Simulation summary

Task: estimate the rev-vdW-DF2 result for MoF adsorbed on I-precovered Mo(110) with 6.2 I atoms per nm² (surface cell area 1.12 nm²).
Answer: shortest adsorbate-surface Mo-Mo bond length 2.39 Å and intra-adsorbate Mo–F bond length 1.92 Å